{"formula": "InGaZnO4 (amorphous)", "case": "Ga atom (neighbours O at 1.83, 1.83, 1.97 and 2.23 Å; H at 1.70 Å; nearest metal In at 2.94 Å; 1.7 Å from the defect) at an O vacancy holding one H (charge +1; as H on metal; the missing O was bonded to 2 In and 1 Ga; nearest metals Ga at 1.9 Å, In at 2.1 Å, In at 2.7 Å, In at 3.5 Å and In at 3.6 Å)", "xc": "HSE06 on r2SCAN geometries", "remark": "such values missed their lab check; a learned potential made the glass", "NQCC C_Q for Ga-71 [MHz]": -21.8, "EFG asymmetry parameter η": 0.39}